Calculated properties

MnZnSe2 [P3m1] by r²SCAN => unsigned quadrupole coupling constant (QCC) of Mn 2.48 MHz, maximum manganese nuclear quadrupole resonance (NQR) frequency 0.690 MHz
TaBi2LiS6 [R3] by r²SCAN => unsigned quadrupole coupling constant (QCC) of Ta 444 MHz, maximum tantalum nuclear quadrupole resonance (NQR) frequency 95.1 MHz
Fr2LiCrCl6 [P-3m1] by r²SCAN+U+rVV10 => unsigned quadrupole coupling constant (QCC) of Cl 22.3 MHz, maximum chlorine nuclear quadrupole resonance (NQR) frequency 11.2 MHz
Al2Ta3 [P4_132] by r²SCAN => unsigned quadrupole coupling constant (QCC) of Al 3.59 MHz, maximum aluminum nuclear quadrupole resonance (NQR) frequency 1.08 MHz
CaAlTaO5 [P21/c] by r²SCAN => unsigned quadrupole coupling constant (QCC) of Al 3.11 MHz, maximum aluminum nuclear quadrupole resonance (NQR) frequency 0.852 MHz
Ag2BaSbAs [P4/nmm] by r²SCAN+rVV10 => unsigned quadrupole coupling constant (QCC) of Sb 50.0 MHz, maximum antimony nuclear quadrupole resonance (NQR) frequency 15.0 MHz, Vzz(As) -19.2 ×10²¹ V/m², EFG asymmetry parameter η at the As site 0.00, unsigned quadrupole coupling constant (QCC) of As 144 MHz, maximum arsenic nuclear quadrupole resonance (NQR) frequency 72.2 MHz
Ga4MnBeSe8 [P-4] by r²SCAN => unsigned quadrupole coupling constant (QCC) of Mn 1.41 MHz, maximum manganese nuclear quadrupole resonance (NQR) frequency 0.422 MHz
Tl2KSbCl6 [R3] by r²SCAN+rVV10 => unsigned quadrupole coupling constant (QCC) of Sb 30.8 MHz, maximum antimony nuclear quadrupole resonance (NQR) frequency 9.23 MHz
Cs2GeOSeS [C2/m] by r²SCAN+rVV10 => unsigned quadrupole coupling constant (QCC) of O 5.79 MHz, maximum oxygen nuclear quadrupole resonance (NQR) frequency 1.56 MHz, Vzz(Se) 37.1 ×10²¹ V/m², EFG asymmetry parameter η at the Se site 0.12, Vzz(S) 15.8 ×10²¹ V/m², EFG asymmetry parameter η at the S site 0.15
CaSc3Zn4 [P4/mmm] by r²SCAN => unsigned quadrupole coupling constant (QCC) of Zn 3.21 MHz, maximum zinc nuclear quadrupole resonance (NQR) frequency 0.885 MHz
InCa3Na3P4 [P6_3mc] by r²SCAN => unsigned quadrupole coupling constant (QCC) of Ca 0.753 MHz, maximum calcium nuclear quadrupole resonance (NQR) frequency 0.155 MHz, Vzz(In) 3.84 ×10²¹ V/m², EFG asymmetry parameter η at the In site 0.00, unsigned quadrupole coupling constant (QCC) of In 71.7 MHz, maximum indium nuclear quadrupole resonance (NQR) frequency 11.9 MHz
VInF3 [C2/m] by r²SCAN+U+rVV10 => unsigned quadrupole coupling constant (QCC) of V 2.97 MHz, maximum vanadium nuclear quadrupole resonance (NQR) frequency 0.636 MHz
CsGe3TaO9 [P-6c2] by r²SCAN => unsigned quadrupole coupling constant (QCC) of Ge 26.1 MHz, maximum germanium nuclear quadrupole resonance (NQR) frequency 4.33 MHz, Vzz(Ta) -8.23 ×10²¹ V/m², EFG asymmetry parameter η at the Ta site 0.00, unsigned quadrupole coupling constant (QCC) of Ta 631 MHz, maximum tantalum nuclear quadrupole resonance (NQR) frequency 135 MHz
Na2SrLaF8 [I-4m2] by r²SCAN => unsigned quadrupole coupling constant (QCC) of La 9.04 MHz, maximum lanthanum nuclear quadrupole resonance (NQR) frequency 1.94 MHz, Vzz(F) 5.01 ×10²¹ V/m², EFG asymmetry parameter η at the F site 0.22
CuRb2I2Cl2 [Cmce] by r²SCAN+U+rVV10 => unsigned quadrupole coupling constant (QCC) of Cu 42.3 MHz, maximum copper nuclear quadrupole resonance (NQR) frequency 21.4 MHz, Vzz(I) 40.0 ×10²¹ V/m², EFG asymmetry parameter η at the I site 0.16, unsigned quadrupole coupling constant (QCC) of I 666 MHz, maximum iodine nuclear quadrupole resonance (NQR) frequency 199 MHz
quartz-type BAsO4 [P3121] by r²SCAN => unsigned quadrupole coupling constant (QCC) of As 28.2 MHz, maximum arsenic nuclear quadrupole resonance (NQR) frequency 14.2 MHz
Zr2VMo3 [R-3m] by r²SCAN => unsigned quadrupole coupling constant (QCC) of V 2.15 MHz, maximum vanadium nuclear quadrupole resonance (NQR) frequency 0.460 MHz, Vzz(Mo) 2.73 ×10²¹ V/m², EFG asymmetry parameter η at the Mo site 0.02, unsigned quadrupole coupling constant (QCC) of Mo 1.45 MHz, maximum molybdenum nuclear quadrupole resonance (NQR) frequency 0.435 MHz
Au6CaSb2 [C2/m] by r²SCAN => unsigned quadrupole coupling constant (QCC) of Sb 121 MHz, maximum antimony nuclear quadrupole resonance (NQR) frequency 33.0 MHz
MnScInTe3 [Cmcm] by r²SCAN+rVV10 => unsigned quadrupole coupling constant (QCC) of Sc 7.67 MHz, maximum scandium nuclear quadrupole resonance (NQR) frequency 1.63 MHz, Vzz(In) -1.49 ×10²¹ V/m², EFG asymmetry parameter η at the In site 0.97, unsigned quadrupole coupling constant (QCC) of In 27.9 MHz, maximum indium nuclear quadrupole resonance (NQR) frequency 4.28 MHz
BiZnLaO [P4/nmm] by r²SCAN => unsigned quadrupole coupling constant (QCC) of Zn 3.56 MHz, maximum zinc nuclear quadrupole resonance (NQR) frequency 1.07 MHz, Vzz(Bi) 12.3 ×10²¹ V/m², EFG asymmetry parameter η at the Bi site 0.00, unsigned quadrupole coupling constant (QCC) of Bi 125 MHz, maximum bismuth nuclear quadrupole resonance (NQR) frequency 20.9 MHz
GaPt3Ti [C2/c] by r²SCAN => unsigned quadrupole coupling constant (QCC) of Ga 7.98 MHz, maximum gallium nuclear quadrupole resonance (NQR) frequency 4.31 MHz
DyBi2O4Br [P4/mmm] by r²SCAN => unsigned quadrupole coupling constant (QCC) of O 4.04 MHz, maximum oxygen nuclear quadrupole resonance (NQR) frequency 1.09 MHz, Vzz(Br) 4.14 ×10²¹ V/m², EFG asymmetry parameter η at the Br site 0.00, unsigned quadrupole coupling constant (QCC) of Br 30.9 MHz, maximum bromine nuclear quadrupole resonance (NQR) frequency 15.5 MHz
Rh2CoMgN [P4/mmm] by r²SCAN => unsigned quadrupole coupling constant (QCC) of N 0.924 MHz, maximum nitrogen nuclear quadrupole resonance (NQR) frequency 0.758 MHz
C14H18Cl2N2 [C2] by r²SCAN+rVV10 => unsigned quadrupole coupling constant (QCC) of Cl 6.96 MHz, maximum chlorine nuclear quadrupole resonance (NQR) frequency 3.49 MHz